Computed values

compound	symmetry	method	remark	highest zone-center phonon frequency [cm⁻¹]
Ca₂V₂O₇	#2	DFT (r2SCAN)	without LO-TO splitting	945